With r2SCAN+rVV10, corrected for spin-orbit coupling, we obtain for AgTaO3 (R3c) a formation energy of -2.27 eV per atom.
Calculations on half-Heusler BiLaPd with MS2 yield a formation energy of -1.01 eV per atom.
With PBEsol, we obtain for RbCuZrSe3 (Cmcm) a formation energy of -1.14 eV per atom.
With r2SCAN, we obtain for NaV<sub>2</sub>O<sub>4</sub> (sodium vanadium oxide) (C2/c) a formation energy of -2.52 eV per atom.
Calculations on Pb2NbO2(SeO3)2Cl (P21) with MS2 yield a formation energy of -1.46 eV per atom.
When FeO4S (phase not stated) is measured, the formation enthalpy is -928.4 kJ/mol (298 K). Calculations on FeO<sub>4</sub>S (Pnma) with BEEF-vdW yield a formation energy of -1.23 eV per atom.
Measurements on BeBr2 (Ibam) find a formation enthalpy of -1.278 eV/atom (298 K). With PBEsol, we obtain for BeBr<sub>2</sub> (beryllium bromide) (Ibam) a formation energy of -1.01 eV per atom.
As measured, PbS (Fm-3m) has a formation enthalpy of -100 kJ/mol, or -0.518 eV/atom (298 K). Calculations on galena (PbS) with HSE06 yield a formation energy of -0.57 eV per atom.
With BLYP, we obtain for CaPtO3 (Cmcm) a formation energy of -1.68 eV per atom.
Calculations on tetragonal AuBr<sub>3</sub>Cs perovskite (I4/mmm) with optB86b-vdW yield a formation energy of -0.92 eV per atom.
In experiments on K2CrO4 (Pnma), the formation enthalpy is -1403.7 kJ/mol (298 K). With PBEsol, we obtain for K2CrO4 (Pnma) a formation energy of -2.06 eV per atom.
Calculations on ClO<sub>8</sub>Pb<sub>2</sub>Se<sub>2</sub>V (P2<sub>1</sub>) with SCAN yield a formation energy of -1.47 eV per atom.